Calculated properties

Compound; Symmetry; Case; Theory; Remark; Result
GeSi₃; P3m1, #156; substitutional Al impurity at the Si site (next to 1 Ge and 3 Si), 1 in 27; MACE-MPA-0 (machine-learned potential); -; substitution energy E_sub 0.37 eV
C16 RhZr₂; -; substitutional Ni impurity at the Rh site, 1 in 8; DFT-PBEsol; -; DOS within ~0.4 eV of EF 1.223 states/eV per atom
CoMnSb₆; C2/m, #12; -; DFT (r2SCAN); -; "DOS within ~0.4 eV of EF 0.337 states/eV per atom; spin polarization near EF -73.88 %; maximum local spin moment 2.588 μ_B"
(11-20) Ge₃Si surface; P3m1, #156; 10.0 Å film, hydrogen-capped; DFT (r2SCAN); doubtful: it includes the strain energy of another functional's geometry; surface energy γ relative to the bulk crystal and gas-phase H₂ 0.303 J m⁻²
GeHfN2O; Cm; -; DFT-PBE; -; V/N 16.1 Å³/atom
AlW₂N; P6₃/mmc, #194; neutral Al vacancy, 32-atom cell, from the pure elements; DFT (r2SCAN); -; E_f 1.85 eV
BiSbTe₃; -; substitutional Sn impurity at the Sb site in a sheet, 1 in 4; DFT-PBEsol; doubtful: the moment doesn't fit the electron count, so bands are partly filled on this k-mesh; "total spin magnetic moment of the cell 0.584 μ_B; maximum local spin moment 0.062 μ_B"
CuS2; Pa-3; (001) surface, 5.7 Å film; r2SCAN+D3(BJ); -; DOS within ~0.2 eV of EF 0.796 states/eV per atom
MoCrC2; P-3m1; neutral Mo vacancy, 36-atom cell; DFT-PBEsol; -; "mean outward relaxation of the nearest neighbours around the defect 0.038 angstrom; largest displacement of a host atom 0.069 angstrom"
BiSnSbTe₄; P2₁/m, #11; isolated sheet, 2 layers; DFT-PBE; -; ionization potential (IP) 4.77 eV
(001) rock-salt titanium nitride surface; Fm-3m, #225; 10.4 Å film; LDA (VWN); -; DOS within ~0.2 eV of EF 0.408 states/eV per atom
Fe2Ni3; C2/m; (100) surface, 7.1 Å film; DFT (LDA); -; magnetic moment per atom 1.43 Bohr magnetons per atom
Pb₅S₂Se₃; C2/m, #12; -; DFT-PBEsol; -; "calculated widest gap in the density of states around EF 0.311 eV; calculated HOMO-LUMO gap 0.311 eV"
Mn2HgS3; Imm2; (100) surface, 6.1 Å film; DFT-PBE; -; electron work function 4.72 eV
(100) NiTiGe₂ surface; Pmn2₁, #31; 3.9 Å film; DFT-PBE; -; electron work function 4.43 eV
HfSnSiGeO8; Cmm2; -; DFT-PBE; -; E_f -2.19 eV per atom